Simulation summary

FeRh6B3 [Cm], (110) surface
functional: r2SCAN
surface energy: 2.10 J/m²